formula, symmetry, method, result, experiment
Na4EuGe2S6, "C2, monoclinic", r2SCAN shifted to the HSE06 gap, "RI (long-wavelength limit) 2.07; electronic contribution to the dielectric constant 4.28; refractive index at 589 nm 2.17; long-wavelength birefringence 0.113; birefringence at 589 nm 0.155; E_onset (direct absorption, α = 1/μm) 2.59 eV", -
Li4Y3BiSe8, "R-3m, rhombohedral", r2SCAN shifted to the HSE06 gap, RI (long-wavelength limit) 2.63; electronic contribution to the dielectric constant 6.92; refractive index at 589 nm 2.86; long-wavelength birefringence 0.110; birefringence at 589 nm 0.153; Abbe number 8.9, -
Sc2Ni2BiSb, Pm, r2SCAN shifted to the HSE06 gap+SOC, "RI (long-wavelength limit) 4.28; electronic contribution to the dielectric constant 18.3; refractive index at 589 nm 4.63; long-wavelength birefringence 0.005; birefringence at 589 nm 0.095; E_onset (direct absorption, α = 1/μm) 1.05 eV", -
KYP2O7, Cmcm, r2SCAN shifted to the HSE06 gap, RI (long-wavelength limit) 1.59; electronic contribution to the dielectric constant 2.52; refractive index at 589 nm 1.60; long-wavelength birefringence 0.026; birefringence at 589 nm 0.027; Abbe number 72, -
Na3FeS3, "P21/c, monoclinic", r2SCAN shifted to the HSE06 gap, RI (long-wavelength limit) 2.08; electronic contribution to the dielectric constant 4.34; refractive index at 589 nm 2.24; long-wavelength birefringence 0.061; birefringence at 589 nm 0.081; Abbe number 6.9, -
Cs2RbTiCl6, "C2/m, monoclinic", r2SCAN+U+rVV10 shifted to the HSE06 gap, "RI (long-wavelength limit) 1.68; electronic contribution to the dielectric constant 2.82; refractive index at 589 nm 1.71; long-wavelength birefringence 0.009; birefringence at 589 nm 0.011; E_onset (direct absorption, α = 1/μm) 4.80 eV", -
Zr2NiPdSn2, "Pm, monoclinic", r2SCAN shifted to the HSE06 gap, "RI (long-wavelength limit) 4.39; electronic contribution to the dielectric constant 19.3; refractive index at 589 nm 4.65; long-wavelength birefringence 0.032; birefringence at 589 nm 0.223; E_onset (direct absorption, α = 1/μm) 1.12 eV", -
KAuH2Cl8, P-1, r2SCAN+rVV10 shifted to the HSE06 gap, RI (long-wavelength limit) 1.85; electronic contribution to the dielectric constant 3.41; refractive index at 589 nm 1.92; long-wavelength birefringence 0.274; birefringence at 589 nm 0.326; Abbe number 15, -
Fr2PuO3, "Cmc21, orthorhombic", r2SCAN+rVV10 shifted to the HSE06 gap, RI (long-wavelength limit) 1.91; electronic contribution to the dielectric constant 3.63; refractive index at 589 nm 1.95; long-wavelength birefringence 0.086; birefringence at 589 nm 0.104; Abbe number 29, -
FrPrTe2, R-3m, r2SCAN+rVV10 shifted to the HSE06 gap, "RI (long-wavelength limit) 2.48; electronic contribution to the dielectric constant 6.17; refractive index at 589 nm 2.82; long-wavelength birefringence 0.101; birefringence at 589 nm 0.193; E_onset (direct absorption, α = 1/μm) 2.58 eV", -
Na2PdNpO6, "R-3, rhombohedral", r2SCAN shifted to the HSE06 gap, "RI (long-wavelength limit) 2.59; electronic contribution to the dielectric constant 6.71; refractive index at 589 nm 2.84; long-wavelength birefringence 0.048; birefringence at 589 nm 0.072; E_onset (direct absorption, α = 1/μm) 2.83 eV", -
Cs2RbInBi2, "Ibam, orthorhombic", r2SCAN+rVV10 shifted to the HSE06 gap, "RI (long-wavelength limit) 2.97; electronic contribution to the dielectric constant 8.83; refractive index at 589 nm 3.11; long-wavelength birefringence 0.215; birefringence at 589 nm 0.619; E_onset (direct absorption, α = 1/μm) 1.00 eV", -
C24H38N6O4P2PdS4, P-1, r2SCAN+rVV10 shifted to the HSE06 gap, RI (long-wavelength limit) 1.79; electronic contribution to the dielectric constant 3.19; refractive index at 589 nm 1.84; long-wavelength birefringence 0.333; birefringence at 589 nm 0.405; Abbe number 18, -
Cs2GaP3O10, P21/c, r2SCAN shifted to the HSE06 gap, RI (long-wavelength limit) 1.57; electronic contribution to the dielectric constant 2.47; refractive index at 589 nm 1.58; long-wavelength birefringence 0.008; birefringence at 589 nm 0.008; Abbe number 76, -
BaUZrO6, "P-31c, trigonal", r2SCAN shifted to the HSE06 gap+SOC, RI (long-wavelength limit) 1.92; electronic contribution to the dielectric constant 3.70; refractive index at 589 nm 1.96; long-wavelength birefringence 0.143; birefringence at 589 nm 0.159; Abbe number 30, -
Al4GeS7, Pmn21, r2SCAN shifted to the HSE06 gap, RI (long-wavelength limit) 2.18; electronic contribution to the dielectric constant 4.74; refractive index at 589 nm 2.27; long-wavelength birefringence 0.050; birefringence at 589 nm 0.058; Abbe number 17, -
FeAs4, "C2221, orthorhombic", r2SCAN shifted to the HSE06 gap, "RI (long-wavelength limit) 4.24; electronic contribution to the dielectric constant 18.0; refractive index at 589 nm 5.47; long-wavelength birefringence 0.053; birefringence at 589 nm 0.496; E_onset (direct absorption, α = 1/μm) 1.65 eV", -
Cs4MgCl6, "R-3c, rhombohedral", r2SCAN+rVV10 shifted to the HSE06 gap, RI (long-wavelength limit) 1.63; electronic contribution to the dielectric constant 2.65; refractive index at 589 nm 1.65; long-wavelength birefringence 0.010; birefringence at 589 nm 0.010; Abbe number 50, -
YFeF5, C2/c, r2SCAN+U shifted to the HSE06 gap, RI (long-wavelength limit) 1.48; electronic contribution to the dielectric constant 2.18; refractive index at 589 nm 1.49; long-wavelength birefringence 0.011; birefringence at 589 nm 0.012; Abbe number 73, -
AgBSe2, "P-1, triclinic", r2SCAN+rVV10 shifted to the HSE06 gap, "RI (long-wavelength limit) 2.40; electronic contribution to the dielectric constant 5.76; refractive index at 589 nm 2.65; long-wavelength birefringence 0.428; birefringence at 589 nm 0.712; E_onset (direct absorption, α = 1/μm) 2.53 eV", -
Na2CaUO4, P2/m, r2SCAN+U shifted to the HSE06 gap, "RI (long-wavelength limit) 1.89; electronic contribution to the dielectric constant 3.57; refractive index at 589 nm 1.96; long-wavelength birefringence 0.184; birefringence at 589 nm 0.281; E_onset (direct absorption, α = 1/μm) 2.70 eV", -
Cs2KYbF6, Fm-3m, r2SCAN shifted to the HSE06 gap, "RI (long-wavelength limit) 1.40; electronic contribution to the dielectric constant 1.96; refractive index at 589 nm 1.40; Abbe number 160; E_onset (direct absorption, α = 1/μm) 9.09 eV; calculated onset energy in excess of the band gap Eg 2.30 eV", -
LiBeN2H5F4, "Pna21, orthorhombic", r2SCAN shifted to the HSE06 gap, RI (long-wavelength limit) 1.41; electronic contribution to the dielectric constant 1.99; refractive index at 589 nm 1.42; long-wavelength birefringence 0.009; birefringence at 589 nm 0.009; Abbe number 100, "refractive index = 1.3962 (at 1064 nm, least principal value)"
Na2ScInSi4O12, "C2, monoclinic", r2SCAN shifted to the HSE06 gap, RI (long-wavelength limit) 1.67; electronic contribution to the dielectric constant 2.78; refractive index at 589 nm 1.68; long-wavelength birefringence 0.015; birefringence at 589 nm 0.016; Abbe number 63, -
C5H5NO5S, "P212121, orthorhombic", r2SCAN+rVV10 shifted to the HSE06 gap, RI (long-wavelength limit) 1.63; electronic contribution to the dielectric constant 2.65; refractive index at 589 nm 1.64; long-wavelength birefringence 0.111; birefringence at 589 nm 0.118; Abbe number 64, -
Ca3V10O25, "P1, triclinic", r2SCAN+U shifted to the HSE06 gap, "RI (long-wavelength limit) 2.34; electronic contribution to the dielectric constant 5.49; refractive index at 589 nm 2.80; long-wavelength birefringence 0.274; birefringence at 589 nm 1.602; E_onset (direct absorption, α = 1/μm) 1.72 eV", -
LaTc3O12, "R3c, rhombohedral", r2SCAN shifted to the HSE06 gap, RI (long-wavelength limit) 1.90; electronic contribution to the dielectric constant 3.60; refractive index at 589 nm 1.96; long-wavelength birefringence 0.029; birefringence at 589 nm 0.032; Abbe number 21, -
C3H12N12O2, "P-1, triclinic", r2SCAN+rVV10 shifted to the HSE06 gap, RI (long-wavelength limit) 1.71; electronic contribution to the dielectric constant 2.93; refractive index at 589 nm 1.75; long-wavelength birefringence 0.276; birefringence at 589 nm 0.320; Abbe number 25, -
C4H3O2N2I, P21, r2SCAN+rVV10 shifted to the HSE06 gap, RI (long-wavelength limit) 1.85; electronic contribution to the dielectric constant 3.42; refractive index at 589 nm 1.91; long-wavelength birefringence 0.186; birefringence at 589 nm 0.201; Abbe number 20, -
TlPbSbCl6, "P-31c, trigonal", r2SCAN+rVV10 shifted to the HSE06 gap, RI (long-wavelength limit) 2.04; electronic contribution to the dielectric constant 4.17; refractive index at 589 nm 2.14; long-wavelength birefringence 0.028; birefringence at 589 nm 0.027; Abbe number 14, -
C8H9F8N4NiSb, "P4/nmm, tetragonal", r2SCAN+rVV10 shifted to the HSE06 gap, RI (long-wavelength limit) 1.67; electronic contribution to the dielectric constant 2.79; refractive index at 589 nm 1.70; long-wavelength birefringence 0.082; birefringence at 589 nm 0.087; Abbe number 30, -
Cs2KGdF6, I4/m, r2SCAN shifted to the HSE06 gap, RI (long-wavelength limit) 1.47; electronic contribution to the dielectric constant 2.16; refractive index at 589 nm 1.48; long-wavelength birefringence 0.001; birefringence at 589 nm 0.001; Abbe number 92, -